Sr6PdPt2 (space group P-31m) was studied in r2SCAN, where its interband ε2 (0.5 eV) equals 29, its interband ε2 (0.75 eV) equals 28, its interband ε2 (1 eV) equals 28, its interband ε2 (1.25 eV) equals 21, its interband ε2 (1.5 eV) equals 16 and its interband ε2 (2 eV) equals 8.0.
tetragonal Nb5Ge3 was studied in r2SCAN, where its interband ε2 (3 eV) equals 17 and its interband ε2 (5 eV) equals 12.
Ba3InTe2O9 (space group P-3m1) was studied in r2SCAN, where its interband ε2 (0.5 eV) equals 0.01, its interband ε2 (0.75 eV) equals 0.13, its interband ε2 (1 eV) equals 0.56, its interband ε2 (1.25 eV) equals 1.1, its interband ε2 (1.5 eV) equals 1.9 and its interband ε2 (2 eV) equals 3.3.
Within r2SCAN, In4GaSn (space group P4/mmm) is found to have an interband ε2 (3 eV) of 4.8 and an interband ε2 (5 eV) of 1.4.
Within r2SCAN, BaZn3Ga4 (space group P4/mmm) is found to have an interband ε2 (3 eV) of 16 and an interband ε2 (5 eV) of 4.3.
NbPd15Zn4 (space group P4/mmm) was studied in r2SCAN, where its interband ε2 (0.5 eV) equals 133, its interband ε2 (0.75 eV) equals 89, its interband ε2 (1 eV) equals 37, its interband ε2 (1.25 eV) equals 30, its interband ε2 (1.5 eV) equals 30 and its interband ε2 (2 eV) equals 24.
Within r2SCAN, URh3B (space group Pm-3m) is found to have an interband ε2 (3 eV) of 22 and an interband ε2 (5 eV) of 14.
Within r2SCAN, LiNi4Al3 (space group P4/mmm) is found to have an interband ε2 (0.5 eV) of 55, an interband ε2 (0.75 eV) of 20, an interband ε2 (1 eV) of 18, an interband ε2 (1.25 eV) of 15, an interband ε2 (1.5 eV) of 13 and an interband ε2 (2 eV) of 10.